{"compound": "the reaction CH3NH2* → CH3NH* + H* on Al-terminated Al3Ta(110)", "method": "harmonic transition-state theory on rev-vdW-DF2", "remark": "this method missed its lab check on barriers", "log₁₀ of the forward rate constant kf (s⁻¹) at 200 °C": 3.0, "log₁₀ of the forward rate constant kf (s⁻¹) at 300 °C": 4.8, "log₁₀ of the forward rate constant kf (s⁻¹) at 400 °C": 6.1, "log10 of the reactive sticking coefficient at 300 °C": -2.8}
{"compound": "5-layer stack of WS2 in AbA CaC BcB CaC AcA stacking", "system": "atomic planes listed from the bottom, A/B/C for anions and a/b/c for cations", "method": "rev-vdW-DF2", "remark": "not checked against measurements", "Ev vs. top-surface vacuum level [eV]": -5.374, "conduction band edge Ec relative to the vacuum level on the upper side [eV]": -4.298}
{"compound": "solid Ga(C11H24N3)3 (C11H24N3 has SMILES CCN(CC)C(=NC(C)C)[N-]C(C)C)", "system": "molecular crystal, space group C2/c, 2 formula units per primitive cell, hypothetical packing copied from the In analogue", "method": "r²SCAN-D4//rev-vdW-DF2", "remark": "the same calculation in rev-vdW-DF2 missed its lab check on differences between like compounds", "electronic sublimation energy (no vibrational corrections) [kJ mol⁻¹]": 137.4, "ΔH_sub(298 K) estimated as ΔE_static − 2RT [kJ mol⁻¹]": 132.4, "DFT-D4 dispersion term in the electronic sublimation energy [kJ mol⁻¹]": 107.6}
{"compound": "Zr-substituted perovskite BaTiO3 (7 Zr on Ti sites per 8 formula units)", "system": "single SQS, zero stress, space group P1", "method": "HSE06 on r²SCAN+rVV10 geometries", "remark": "not checked against measurements; its symmetry isn't settled", "calculated energy gap [eV]": 4.32}
{"compound": "a-ZrSiO4", "system": "reaction Zr-O + H2O → Zr-OH + H-O of one molecule with one Zr-O bond, one representative bond of length 2.23 Å between the attacked Zr (bound to 7 O) and the departing O (bound to 4 Zr, at 97°, 109° and 140° to the bond)", "method": "PBE0-D3(BJ) on r²SCAN+rVV10 geometries", "remark": "not checked against measurements; a learned potential made the glass; other bonds change too; the search is unsure in glasses with a metal", "encounter complex energy relative to the infinitely separated molecule and glass [eV]": -0.72}
{"compound": "antipolar o-ZrO2 (Pbca) with Si substituted at 6.25% of the cation sites", "system": "coherent with the (001) plane of the polar phase at -3% biaxial strain, in its own most stable orientation, one SQS supercell (Zr30Si2O64)", "method": "r²SCAN+rVV10", "remark": "not checked against measurements", "shortest axis of the pseudocubic unit cell [Å]": 4.897, "middle pseudocubic lattice parameter [Å]": 5.147, "pseudocubic long-axis length [Å]": 5.245}
{"compound": "initially bare Si0.5Ge0.5(100), with buckled dimers (p(2×2)), after adsorbing 3.3 HF per nm²", "system": "1.23 nm² cell", "method": "r²SCAN+rVV10", "remark": "from a provisional projection; one random arrangement of the alloy", "avg. ICOHP of intact Si–Ge/Si–Si back bonds, before modification, surface Si binding 1 added F [eV]": -5.56, "mean ICOHP of the unbroken Si–Ge and Si–Si backbonds after surface modification (surface Si bound to 1 of the added F atoms) [eV]": -5.45}
{"compound": "amorphous In-Ga-Zn-O (In:Ga:Zn = 1:2:1)", "system": "19 non-hydroxyl O atoms (those within 4 Å of the defect) at an O vacancy holding two H (charge +2; as one H on metal and a hydroxyl; the missing O was bonded to 1 In, 2 Ga and 1 Zn; nearest metals Zn at 1.8 Å, In at 2.0 Å, Ga at 2.4 Å, Ga at 2.8 Å and Ga at 3.2 Å)", "method": "r2SCAN", "remark": "not checked against measurements; a learned potential made the glass; includes a lasting rearrangement of the glass; without the cell's charged background, about 0.2 eV higher per unit of positive charge", "mean initial-state chemical shift in O 1s binding energy with respect to the same sites in the defect-free host [eV]": 0.13}